## Ca2BAsN4 (I-4), (121) surface
r2SCAN meta-GGA results
surface formation energy: 0.90 J/m^2

## CdZnAs4 (Pc), (102) surface
r2SCAN meta-GGA results
surface formation energy: 0.52 J/m^2

## CaBi4Nb2O11Te (100) surface (Pmc2_1)
r2SCAN meta-GGA results
remark: may be polar
surface formation energy: 1.13 J/m^2

## Y2Sc2Te3Se2S2 (01-2) surface (P-1)
r2SCAN meta-GGA results
surface formation energy: 0.34 J/m^2